First-principles data

Q: What does Stillinger-Weber (force field) give for ZnCd5Se3TeS2 (space group Pm)?
A: The average volume per atom is 26.8 Å3/atom.

Task: estimate the HSE06 result for the ScPd6Ga2(010) surface (space group C2/m) (4.5 Å film).
Answer: WF 4.42 eV

Q: What does r2SCAN+D3(BJ) give for In2Ga2S3Se (space group Cm)?
A: The average electron effective mass is 0.19 m_e.

Q: What does PBEsol give for the CrCo5(100) surface (space group C2/m) (14.7 Å film) (remark: doubtful)?
A: The surface energy σ is 3.15 J m-2.

Task: estimate the TASK result for Mo incorporated on the Nb sublattice (MoNb) in NbOBrI2 (space group C2/m) (1 in 6).
Answer: total spin magnetic moment of the cell 0.997 Bohr magnetons and maximum local spin moment 0.994 Bohr magnetons

Q: What does HSE06 give for the (100) surface plane of strontium selenite (SrSeO3) (space group Pnma) (18.7 Å film)?
A: The average distance from each atom to its closest neighbor is 1.877 Å, the slab thickness d between the centres of the outermost atoms is 17.17 Å and the shortest interatomic distance is 1.671 Å.

Task: estimate the PET-MAD-S 1.6 (machine-learned potential) result for a neutral In-on-Ag antisite defect (InAg) (site 4 of 5) in Au3Ag12In (space group P4/mmm) (32-atom cell, from the pure elements).
Answer: ΔEf -0.22 eV

Task: estimate the MS1 result for ZrNbTiGe2 (space group Cmmm) (remark: doubtful: it includes the strain energy of another functional's geometry).
Answer: formation energy per atom -0.74 eV atom⁻¹

Task: estimate the PBEsol result for Mg2NbN3 (space group C2/c).
Answer: mh* (harmonic average over directions) 0.648 m_e, GH 71.25 GPa, Young's modulus (Voigt–Reuss–Hill average) 185.1 GPa, Poisson's ratio from the Hill-averaged bulk and shear moduli 0.299, speed of sound (longitudinal, polycrystalline) 7.713 km s⁻¹ and speed of sound (shear waves, polycrystal) 4.130 km s⁻¹

Task: estimate the r2SCAN result for the (100) surface of CaAl2Te4 (space group I422) (8.0 Å film).
Answer: surface energy σ 0.13 J m-2

Task: estimate the r2SCAN+D3(BJ)-ATM result for Hf2TiVO8 (space group Pmmm).
Answer: calculated largest spacing between adjacent energy levels near the Fermi level 0.641 eV and calculated energy of the lowest unoccupied state relative to the highest occupied state 0.273 eV

Task: estimate the AM05 result for CsCl-type NiMn.
Answer: near-Fermi-level density of states (DOS, window half-width ≈ 0.4 eV) 0.788 states/eV per atom, spin polarisation of the electronic states near the Fermi level -41.31 % and maximum local spin moment 3.308 Bohr magnetons